Rb3MoO4(OH) [C2] was studied in r2SCAN, where its crystallographic density Dx equals 3.82 g/cm3 and its crystal binding energy relative to isolated atoms equals 4.44 eV atom⁻¹.
Cd-doped GaSe (10^18.5 cm⁻³) grown at 900 °C with an anion share of 1 was studied in HSE06 defect and phase energies in mass action, where its supersaturation of the dopant equals 0.436 eV.
HgTiO3 [R-3c] was studied in r2SCAN+rVV10, where its volume equals 11 Å³ per atom.
Within PBE, the (11-20) surface of BaNi [P63/mmc] (no spin) is found to have a vacuum work function of 2.4 eV.